Cd1 Cu2 S3 Se1 Si1 (No. 8) by r2SCAN + spin-orbit coupling -> magnitude of the valence-band spin splitting 1 meV, linear spin-splitting coefficient for holes 0.09 eV Å, magnitude of the conduction-band spin splitting 1 meV, spin-splitting coefficient α for conduction electrons 0.12 eV Å
K1 O13 P4 Ta1 (No. 19) by r2SCAN + spin-orbit coupling -> magnitude of the valence-band spin splitting 2 meV, magnitude of the conduction-band spin splitting 40 meV, spin-splitting coefficient α for conduction electrons 0.22 eV Å
Bi2Te3 (Fmm2) by r2SCAN + spin-orbit coupling -> magnitude of the valence-band spin splitting 15 meV, magnitude of the conduction-band spin splitting 7 meV, spin-splitting coefficient α for conduction electrons 0.07 eV Å
Cs1 I2 Rb1 (No. 123) by r2SCAN + spin-orbit coupling -> magnitude of the valence-band spin splitting 0.00 meV, linear spin-splitting coefficient for holes 0.00 eV Å, magnitude of the conduction-band spin splitting 0.00 meV, spin-splitting coefficient α for conduction electrons 0.00 eV Å